With r²SCAN+rVV10, we obtain for orthorhombic K2AgVSe4 (Fddd, orthorhombic) a gap slope with pressure of -3.2 meV/GPa, a calculated gap slope with log volume of 0.07 eV, a calculated least direct gap slope with log volume of 0.27 eV and a hydrostatic bulk modulus of 21.2 GPa.